* ordered Mg0.25Hg0.75O (Pmc2_1): r2SCAN+rVV10 net magnetization 0.0 μB per atom
* Cd4Hg3I2Te6 (Cm): r2SCAN+rVV10 net magnetization 0.0 μB per atom
* MoN2Sn (P-3m1): r2SCAN+rVV10 net magnetization 0.0 μB per atom
* CaTe5Ti2 (C2/m): DFT (r2SCAN) net magnetization 0.0 μB per atom
* HNi4Pd6 (Cmmm): DFT (r2SCAN) net magnetization 0.5 μB per atom
* AgAu6Ba2 (C2/m): DFT (r2SCAN) net magnetization 0.0 μB per atom
* Cu3Mo (Pbcm): DFT (r2SCAN) net magnetization 0.0 μB per atom
* TiTcO4 (P1): r2SCAN+U net magnetization 0.0 μB per atom
* Mg3O5Sn (C2/m): DFT (r2SCAN) net magnetization 0.0 μB per atom
* AcCoNi4 (Cmmm): DFT (r2SCAN) net magnetization 0.5 μB per atom
* As2MoNb (P2_1/m): DFT (r2SCAN) net magnetization 0.0 μB per atom
* Na4Li8Sn3Te12 (C2): HSEsol net magnetization 0.0 μB per atom
* Fe3TaVY (R3m): DFT (PBEsol) net magnetization 0.0 μB per atom
* LaNi2Au3Sb4 (R-3m): r2SCAN+rVV10 net magnetization 0.0 μB per atom
* As2FePdY (P3m1): DFT (r2SCAN) net magnetization 0.0 μB per atom
* Ba2CrKO12Ru2SrTi (P2_1/m): DFT (r2SCAN) net magnetization 0.0 μB per atom